First-principles data

DFT-PBEsol run on AgAlS2 (R-3m), [1-100] axis strained uniaxially by -2.4% (remark: without LO-TO splitting) finished: highest Γ-point phonon frequency = 471 1/cm
rev-vdW-DF2 run on Cs5CuSbAs (R3m) finished: lowest q = 0 optical phonon frequency ν_opt (minus sign if imaginary) = 29.27 1/cm
DFT-HSE06 run on MgCl2 (I-42d) finished: computed band-gap energy = 6.76 eV; vs measured: MgCl2 (R-3m): band gap = 9.2 eV
HISS run on InAl4P4N (R3m) finished: computed band-gap energy = 0.87 eV